Calculated properties

## ordered Mg0.75Cd0.25O [P3m1]
r²SCAN results
remark: doubtful: it includes the strain energy of another functional's geometry
enthalpy of mixing ΔH_mix from the P63mc end members CdO and MgO: 37.65 meV per atom